First-principles data

Within r2SCAN on r2SCAN+rVV10 geometries, a Br atom (in Br3Ti; bonded to Ti) of reacted TiBr4 (split into Br3Ti (on O and Ru) and Br (on Ru)) on Ru(0001) with one hcp-bound O atom per four top-layer Ru atoms (2×2 periodicity) (areal coverage of 0.99 per square nanometer) (remark: other products may be lower) is found to have a net Bader charge of the bromine atom in the ground state of -0.54 e, a Bader charge on Br in the core-hole state, including the charge of the hole of 0.04 e and a screening electrons gained by the adsorbate with the core hole (Bader count, which overstates charge transfer) of 0.77.
The reaction Si2H5* → SiH2* + SiH3* (decomposition of an adsorbed fragment; the group's SiH3 moves to a surface Ge atom that is three or more bonds from its site, and its Si atom bonds to a surface Ge atom that is two bonds from its site) at the two atoms of one dimer (Ge-Si2H5 and Ge-H) on otherwise unpassivated Ge(001)-(2×1) (A = 2.56 nm² per surface cell) was studied in r2SCAN+rVV10 (remark: other bonds change too; the reference surface relaxed to a lower form), where its distance between Si and Ge at the transition state, the shorter of two bonds the reaction forms equals 2.52 Å, its distance between Si and Ge at the transition state, the longer of two bonds the reaction forms equals 3.04 Å, its TS bond length of the Si–Si bond that is cleaved equals 3.29 Å and its lower bound on the size of the imaginary frequency along the reaction coordinate at the TS equals 115 cm⁻¹.
splitting of chemisorbed Al(CH3) into a aluminum adatom and adsorbed CH3 on RuAl(110) with a mixed aluminum/ruthenium termination was studied in optB88-vdW//rev-vdW-DF2 (remark: the same calculation in rev-vdW-DF2 missed its lab check), where its forward activation barrier from the adsorbed reactant equals 0.94 eV.
bulk SnO2 (P42/mnm) in which Te substitutes for 4.17 mol% of the Sn (dopant density 1.1×10²¹ cm⁻³) (periodically doped with neutral impurities, r2SCAN cell parameters from before doping, excluding SOC) was studied in r2SCAN (remark: not checked against measurements), where its Te p level center in the CB above the VBM equals 5.13 eV, its bottom of the Te p level in the conduction band (above the valence band edge) equals 4.99 eV, its maximum energy of the Te p level in the conduction band, relative to the valence band maximum equals 5.50 eV, its occupation of the Te p level in the conduction band equals 0.0 % and its share on Te of the Te p level in the conduction band equals 38 %.
An O atom (bonded to 2 Ga and 1 Zn at 1.87 to 1.94 Å) in a-GaZnO (Ga:Zn = 2:1) (defect-free, melt-quenched sample 4) was studied in r2SCAN with semicore states (remark: such values missed their lab check; a learned potential made the glass), where its nuclear quadrupole coupling constant C_Q of ¹⁷O equals 5.32 MHz.
Within LAK on r2SCAN geometries, an O atom (bonded to 2 In and 1 Zn; 2.51 Å from the defect) at interstitial H (charge -1; as H on metal; nearest metals In at 1.8 Å, In at 1.9 Å, Zn at 2.7 Å, Zn at 3.4 Å and In at 3.4 Å) in amorphous In-Ga-Zn oxide (In:Ga:Zn = 5:1:3) (remark: such values missed their lab check; a learned potential made the glass; usually not the lowest form at this charge; includes a lasting rearrangement of the glass) is found to have a nuclear quadrupole coupling constant C_Q of ¹⁷O of 4.74 MHz.
Within r2SCAN, an N vacancy with added F near the interface of Si3N4 on Si(001) (0.3 Å into the amorphous Si3N4 from interface 1) (remark: one site in one model; the carrier is trapped on other atoms nearby; the defect moves or rebonds away from this site; includes a wider rearrangement of the stack; not checked against measurements) is found to have a F binding energy, E_F at the top of the Si valence band, reference interstitial F 4.5 Å into amorphous Si3N4, positive when bound of 4.29 eV.
An In atom (neighbours O at 2.13, 2.13, 2.15, 2.15, 2.24 and 2.44 Å; nearest metal Zn at 3.02 Å; 4.35 Å from the defect) at an O vacancy holding one H (charge 0; as H on metal; the missing O was bonded to 1 In, 1 Ga and 1 Zn; nearest metals Ga at 1.9 Å, Zn at 2.0 Å, In at 2.1 Å, In at 3.2 Å and In at 3.2 Å) in a-InGaZnO (In:Ga:Zn = 2:3:1) was studied in r2SCAN (remark: a learned potential made the glass; it may ionize in a larger cell; this form is never the stable one in HSE06), where its l = 0 component of the spin population in the atom's PAW augmentation sphere equals 0.007 electrons, its p-projected spin density integrated over the atomic PAW sphere equals 0.000 electrons and its d-projected spin population within the atomic PAW sphere equals 0.001 electrons.
A pair made of zinc-site lithium and indium-site tungsten in monoclinic IGZO in P2/m (Ga and Zn ordered in rows, charge 0, spin 1, on the In site with 6 O at a mean 2.19 Å, about C1 symmetry) was studied in PBEsol on HSE06 geometries (remark: sensitive to the k-mesh), where its sum of Ga atomic spin populations equals 0.03 electrons, its sum of In atomic spin populations equals 0.13 electrons, its sum of Li atomic spin populations equals 0.00 electrons, its sum of O atomic spin populations equals 0.52 electrons, its sum of W atomic spin populations equals 1.30 electrons and its sum of Zn atomic spin populations equals 0.02 electrons.
the HF-mediated cleavage, with H3PO4, of the Si–O bond in the SiO_xN_y cluster Si(NH2)3–OSiH3 in aqueous solution (associative reaction path, 1 M etchant as a preformed complex, 3 added explicit waters) was studied in ωB97M-V/SMD//B3LYP-D4 (remark: this method missed its lab check), where its ΔG‡(TS4) vs. separated reactants, Si-O forms, H transfer, 25 °C equals -39.9 kJ mol⁻¹, its relative Gibbs energy of intermediate 4 (adduct, 25 °C, separated reactants taken as zero) equals -141.3 kJ mol⁻¹, its Gibbs energy of the fifth transition state relative to the separated reactants (Si-O breaks and 2 H transfers, 25 °C) equals -43.9 kJ/mol and its ΔG(separated reactants → product complex) at 25 °C equals -85.1 kJ mol⁻¹.
An N atom (bonded to 2 C and Si) of intact adsorbed SiH3(NiPr2) on distorted cubic TaN(100) without adsorbates (areal coverage of 0.65 per square nanometer) was studied in r2SCAN ΔSCF on r2SCAN+rVV10 geometries (remark: not checked against measurements; the thin slab distorts; the surface is metastable, as it has a lower form; the slab is probably too thin, so it may be 0.4 eV off; at best metastable, as a reacted form is lower; the hole is probably overscreened in this small cell), where its ΔBE(N 1s) vs. N bonded to 2 C and Si in SiH3(NiPr2)(g) (adsorbate-free surface work function added) equals -1.26 eV and its final-state (screening) part of the N 1s shift (relative to N bonded to 2 C and Si in gaseous SiH3(NiPr2), after adding the adsorbate-free surface's work function) equals -2.24 eV.
A Ga atom (neighbours O at 1.80, 1.88 and 2.01 Å; H at 1.57 Å; nearest metal In at 3.18 Å; 1.57 Å from the defect) at an O vacancy holding one H (charge -1; as H on metal; the missing O was bonded to 1 In, 1 Ga and 2 Zn; nearest metals Ga at 1.8 Å, Zn at 2.1 Å, In at 2.4 Å, Zn at 2.7 Å and Ga at 3.2 Å) in a-InGaZnO (In:Ga:Zn = 3:2:1) was studied in LAK ΔSCF on r2SCAN geometries (remark: not checked against measurements; a learned potential made the glass; it may ionize in a larger cell; metals trap two of the electrons, and in HSE06 such forms are almost never as stable as charge +1; without the cell's charged background, about 0.2 eV higher per unit of positive charge), where its Ga 2p chemical shift in binding energy, referenced to the average of all Ga sites in the defect-free film equals 0.31 eV.